First-principles data

In2Ga2AlAs5 in I-4m2, (100) surface, 8.2 Å film
functional: DFT (r2SCAN)
electron affinity: 3.9 eV

lapieite (NiCuSbS3), (001) face, t_film = 12.1 Å
functional: SOGGA
electron affinity: 4.5 eV

SiP2, sheet
functional: hybrid DFT (HSE06)
electron affinity: 4.0 eV

monoclinic GeO2 in P21/c, (001) surface, 4.4 Å film
functional: DFT (LDA)
electron affinity: 5.6 eV